Zn2HfSnO6 in #146, +4.5% shear strain between [0001] and [11-20] | PBE | electron effective mass: 0.28 m0
CaMg2N2 in #164 | PBE | hole effective mass mh* harmonically averaged over directions: 0.493 m0 | shear modulus (VRH average): 73.12 GPa | modulus of elasticity (Hill average): 176.9 GPa | elastic constant C11: 212.1 GPa | elastic constant C12: 60.12 GPa
GeSi5N8 in #82 | PBE+rVV10L | calculated Eg (direct): 3.696 eV
Fe3PtCo4 in #123 | PBEsol | average volume per atom: 11.5 A^3/atom